Simulation summary

ordered Ta0.5Nb0.5W [P4/mmm, No. 123], (110) surface, 11.3 Å thick; r2SCAN+SOC; work function: 4.76 eV
LiTaCoGa [F-43m], (110) surface, 4.1 Å film; r2SCAN+rVV10; work function: 3.34 eV
Cu2Sb3 [R-3c, No. 167], (10-11) surface, 14.0 Å thick; HISS; work function: 4.64 eV
HfFe6Sn6 [P6/mmm], (10-11) surface, 4.1 Å film; mBEEF (remark: not the ground state); work function: 4.69 eV